BaZrGe₂O₇ [No. 5] by r2SCAN -> √⟨u_a²⟩ of Ge at 298 K 0.065 Å, √⟨u_b²⟩ of Ge at 298 K 0.071 Å, root mean square atomic displacement (Ge, ∥ c, 298 K) 0.064 Å, √⟨u_a²⟩ of O at 298 K 0.096 Å, √⟨u_b²⟩ of O at 298 K 0.093 Å, root mean square atomic displacement (O, ∥ c, 298 K) 0.096 Å